Calculated properties

| crystal | space group | case | theory | remark | result |
|---|---|---|---|---|---|
| Co<sub>2</sub>Nb | P6<sub>3</sub>/mmc | ε<sub>biax</sub> = -4.5% in the (10-10) plane | DFT (r2SCAN) | - | density of states within about 0.4 eV of the Fermi level 1.127 states/eV per atom; spin polarisation near the Fermi level -12.08 %; largest spin moment on one atom 1.784 μB |
| In<sub>2</sub>CuNi<sub>5</sub> | R-3m | - | DFT (r2SCAN) | - | volume 13 Å³/atom |
| C<sub>3</sub>H<sub>3</sub>N<sub>7</sub>S<sub>3</sub> | P-1 | 1.5 GPa | HSE06+D3 | - | calculated smallest direct gap 1.655 eV |
| FeCa<sub>2</sub>O<sub>3</sub>Cl | P4/nmm | - | SCAN | doubtful: it includes the strain energy of another functional's geometry | formation energy -2.6 eV/atom |
| antifluorite rubidium oxide | - | - | DFT (PBEsol) | - | bulk modulus 27 GPa |
| Tl2Te | P-3m1 | +1.5% biaxial strain in the (0001) plane | DFT (r2SCAN) | - | calculated smallest direct gap 1.122 eV |
| TaTiO<sub>4</sub> | C2/m | - | DFT (PBEsol) | - | density of states within about 0.4 eV of the Fermi level 0.386 states/eV per atom; spin polarisation near the Fermi level -2.52 %; largest spin moment on one atom 0.343 μB |
| PtHf<sub>3</sub> | Pm-3n | lattice parameters set to Ti<sub>3</sub>Pt values | DFT-LDA | - | density of states within about 0.2 eV of the Fermi level 0.910 states/eV per atom |